Within r2SCAN+rVV10, the ScHCl bilayer is found to have an ideal work of separation of 0.24 J/m², an in-plane interlayer spring constant per unit area (k∥) of 11.8 GPa/nm and a vertical distance between the layers' facing surface atoms of 3.059 Å.